{"formula": "amorphous In-Ga-Zn oxide (In:Ga:Zn = 2:1:1)", "case": "O atom (bonded to 1 In, 1 Ga and 1 Zn; 2.80 Å from the defect) at an O vacancy holding one H (charge +1; as H on metal; the missing O was bonded to 1 In and 2 Ga; nearest metals Ga at 1.7 Å, Ga at 2.2 Å, In at 2.3 Å, In at 3.0 Å and Zn at 3.4 Å)", "xc": "LAK on r²SCAN geometries", "remark": "such values missed their lab check; a learned potential made the glass", "¹⁷O NMR quadrupolar coupling parameter C_Q [MHz]": 4.37}
{"formula": "amorphous Si40O70 cell representing SiOₓ at x = 1.75", "case": "reaction Si-Si + HCl → Si-Cl + H-Si of one molecule with one Si-Si bond, at a 2.29 Å bond chosen as representative, where the Si under attack is bound to 3 O and 1 Si and the departing Si to 3 O and 1 Si, the latter's back bonds at 108°, 109° and 111° to the bond", "xc": "r²SCAN+rVV10", "remark": "this method missed its lab check on reaction energies; the glass is a bond-switching model", "reaction energy ΔE referenced to the isolated molecule and the bare glass, negative if favorable [eV]": 0.44}
{"formula": "SiCl4* → SiCl3* + Cl* on CoSi2(111), Si-terminated, 6.3 CH2CHCH2 nm⁻² precoverage", "case": "cell cross-section 1.12 nm^2", "xc": "RPBE//rev-vdW-DF2", "remark": "the barrier may be too high, as the path starts above the reactants' lowest state; the surface itself rearranges; the layer rearranges into a higher form than its reference, and a lower one may exist; the search may have missed a lower arrangement of the layer; the barrier may be too low, as DFT didn't follow the whole path", "transition-state energy relative to the gas-phase reactant [eV]": 3.41}
{"formula": "HfSiO4", "sg": "I41/amd", "case": "Ti on Hf's site, net spin 1 μB at charge +1 and 0 μB at charge 0", "xc": "HSE06", "remark": "such energies were too low in their lab check", "Eem for electron capture at q = +1 (vertical, if radiative) [eV]": 5.57, "vertical photoionization energy for hole emission from charge state +1 [eV]": 1.68}
{"formula": "aqueous H2O2/F⁻ oxidation of the edge Si(OH)F-Si bond on an H-terminated Si10 cage representing Si(100)", "case": "microsolvated by 3 additional waters, 1 M etchant with its components preassociated, oxidation via a stepwise route", "xc": "ωB97M-V/C-PCM//B3LYP-D4", "remark": "this method missed its lab check", "ΔGRC relative to isolated reactants (T = 25 °C) [kJ mol⁻¹]": 10.4, "free energy of activation from the separated reactants to the first transition state at 25 °C (Si–O bond formation with 2 hydrogen transfers) [kJ mol⁻¹]": 33.8, "ΔG of the adduct intermediate with respect to the separate reactants at 25 °C [kJ mol⁻¹]": 10.5, "free energy of the second transition state (formation of the Si-O bond, cleavage of the Si-Si and O-O bonds and 3 hydrogen transfers) with respect to the isolated reactants at 25 °C [kJ mol⁻¹]": 32.3, "ΔGPC relative to isolated reactants (T = 25 °C) [kJ mol⁻¹]": -509.2}
{"formula": "hydroxylated (111) surface of bixbyite-type Y2O3 with a bridging OH coverage of 3.1 nm⁻²", "case": "Ti atom (in C6H18N3Ti; bonded to 3 N, and to O of the surface) of the adsorbed product of the step O-H* + Ti(NMe2)4 → O-Ti(NMe2)3* + HNMe2, surface coverage 0.52 nm⁻²", "xc": "r²SCAN+rVV10", "remark": "the product may have lower forms", "length of the shortest titanium–nitrogen bond [angstrom]": 1.90, "maximum bond distance r_max(Ti–N) [angstrom]": 2.03, "Ti(adsorbate)-O(surface) bond distance [angstrom]": 1.71, "vertical position with respect to the top non-H surface atom prior to adsorption [angstrom]": 1.6}
{"formula": "beryllia", "sg": "P63mc", "case": "wurtzite phase, under pure shear stress on the (10-10) plane in the [-12-10] direction", "xc": "r2SCAN", "ε⊥ (normal to the slip plane) at shear strain γ = 21% [%]": 3.3, "ε⊥ (normal to the slip plane) at shear strain γ = 24.5% [%]": 4.1, "ε⊥ (normal to the slip plane) at shear strain γ = 28% [%]": 4.9, "ε⊥ (normal to the slip plane) at shear strain γ = 31.5% [%]": 5.6, "ε⊥ (normal to the slip plane) at shear strain γ = 35% [%]": 6.2}
{"formula": "dissociation step *RhH(CO)4 → *RhH(CO)3 + *CO on O/Rh(111) with 7.9 O atoms per nm² already on the surface", "case": "cell cross-section 1.01 nm^2", "xc": "harmonic transition-state theory on rev-vdW-DF2", "remark": "this method missed its lab check on clean surfaces' barriers; the layer rearranges into a higher form than its reference, and a lower one may exist; the search may have missed a lower arrangement of the layer; no saddle, and the path may rise further; may be too fast, as any rise to the separated fragments isn't counted", "base-10 logarithm of the reaction probability per incident gas molecule at 300 °C, if not blocked by the layer": 0.0}
{"formula": "one O2 molecule on suspended single-layer hexagonal BN with a triangular B_6N_3 vacancy whose 9 edge atoms are singly H-passivated", "xc": "HSE06-D3(BJ) on r²SCAN+rVV10 geometries", "remark": "r2SCAN+rVV10 missed its lab check on the few such cases measured", "ΔE_ads in the physisorption well (negative when bound) [eV]": -0.110}
{"formula": "ordered Hf0.5Zr0.5O2", "sg": "Pc", "case": "substitutional carbon on the oxygen site, O site, CN = 2 Hf + 2 Zr, ⟨d⟩ = 2.19 Å, M = 1 μB (q = +5) and 0 μB (q = +4)", "xc": "HISS", "remark": "it has rearranged away from the named sites; one charge is never the lowest (negative U); an unsure charge correction; a lower structure may be missing; such barriers missed their lab check, and real ones can be far lower", "Eb,n (classical, CC diagram, q = +5 before capture) [eV]": 1.28, "activation barrier for capture of an electron at charge +5, Marcus model [eV]": 0.92}
{"formula": "Co", "sg": "P63/mmc", "case": "step along [-12-10] on the (10-10) surface, unreconstructed, terrace ending in a close pair of planes, one layer high, from the vicinal (30-31) surface with terraces 11.9 Å wide, second lowest-energy edge termination in PBEsol, whose least coordinated atom is Co with 6 neighbours", "xc": "PBEsol", "remark": "such dipoles came out smaller than the few measured ones", "step dipole moment per repeat unit (positive when it reduces the work function) [D]": 0.224}
{"formula": "gas-phase dissociation Nb(NtBu)Br → Nb(NtBu) + Br", "xc": "CCSD(T)//ωB97X-D3(BJ)", "remark": "not checked against measurements; some of this molecule's thresholds have a large triples correction", "bond dissociation energy at 0 K [eV]": 4.12}